First-principles data

| Crystal | Symmetry | System | Theory | Remark | top zone-centre optical mode [cm⁻¹] |
|---|---|---|---|---|---|
| PbCdSn2Se4 | P2/m | - | BEEF-vdW | without LO-TO splitting | 145 |
| ordered Cs0.5Rb0.5HI2 | I422 | - | DFT (PBEsol) | doubtful: two programs disagree under PBEsol; without LO-TO splitting | 902 |
| ordered In0.4Ga0.4Al0.2As | I-4m2 | (001)-plane biaxial strain: -0.8% | PET-OMat-S (machine-learned potential) | without LO-TO splitting | 352 |
| PSF3 | Pmn21 | - | optPBE-vdW | without LO-TO splitting | 891 |
| Y3Cd2Ag | P4/mmm | - | DFT (PBEsol) | without LO-TO splitting | 146 |
| CdScSe2 | R-3m | - | PET-OMat-S (machine-learned potential) | without LO-TO splitting | 277 |
| ordered NaMg0.5Zn0.5As | P-4m2 | - | hybrid DFT (HSE06) | without LO-TO splitting | 287 |
| Ga2Te5 (digallium pentatelluride) | I4/m | [100] axis strained uniaxially by +1.5% | DFT (LDA) | without LO-TO splitting | 232 |